Calculated properties

formula, system, functional, remark, thermodynamically stable charge state with EF at the valence band maximum of amorphous Si₃N₄ [e], most stable charge state when EF lies at the CBM of a-Si₃N₄ [e]
N-for-O substitution near the SiO₂/Si₃N₄ interface, "1.4 Å into the amorphous SiO2 from interface 2, at a site bonded to 2 Si", r2SCAN, one site in one model; shallow levels aren't counted, 0.00, -1